First-principles data

compound; system; theory; C-Cl distance at the transition state (a bond that the reaction forms) [Å]; H-H distance at the transition state (a bond that the reaction forms) [Å]; Cl-H distance at the transition state (a bond that the reaction breaks) [Å]; C-H distance at the transition state (a bond that the reaction breaks) [Å]; lower bound on the transition state's imaginary frequency [cm-1]
(2×1)-reconstructed diamond(100), dimer atoms each terminated by one H; etch step (*C)2(*CH)CH + HCl(g) → (*C)2(*CH)CCl + H2(g) (HCl replacing H), 1.01 nm² cell; r²SCAN+rVV10; 3.73; 0.77; 2.17; 2.42; 417